First-principles data

Q: What does hybrid DFT (HSE06) give for Cu4 Ir1 Mg2 Pt1 in I4/mmm?
A: The formation energy from the elements is -0.3 eV atom⁻¹.

Q: What does AM05 give for Pd1 Pt3 Si2 in C222?
A: The formation energy from the elements is -0.8 eV atom⁻¹.

Task: estimate the DFT-PBEsol result for CuAl2-type CuIn₂.
Answer: formation energy from the elements 0.0 eV atom⁻¹

Task: estimate the PET-OMat-S (machine-learned potential) result for ordered Zr₀.₇₅Ti₁.₂₅N in Imm2.
Answer: formation energy from the elements -1.3 eV atom⁻¹